Q: What does MS2 give for RhIrNb2 (space group No. 123)?
A: The average volume per atom is 16 Å³ per atom.

Task: estimate the DFT-PBEsol result for Al5Ni2IrRu2 (space group No. 99) (+1.5% [100] uniaxial strain).
Answer: average volume per atom 13 Å³ per atom